Simulation summary

formula, symmetry, case, functional, remark, result
Ba3YSb3, C2/c, -, r²SCAN, -, lattice constant a 10.70 Å; lattice constant b 13.73 Å; lattice constant c 8.652 Å
CdZnS2, Pna2_1, "(010) face, 11.9 Å thick", WC, doubtful: it includes the strain energy of another functional's geometry, surface energy 0.49 J/m²